r²SCAN ΔSCF on r²SCAN+rVV10 geometries predicts that a surface Hf atom (bonded to 6 O and H; 3.8 Å below the adsorbate-free surface's top heavy atom; one of 2 alike) beside intact adsorbed BH3 on a-HfO₂ (6.7 OH/nm²) (surface coverage 0.84 nm⁻²) (remark: its lab check passed, but had no case like this; one small patch, and a learned potential made the glass; its calibration, in a metal, may not carry over; less sure for a transition metal in a compound) has a Hf 4f7/2 binding energy (referenced to the vacuum level of the adsorbate-free surface, calibrated to one measured line) of 20.53 eV.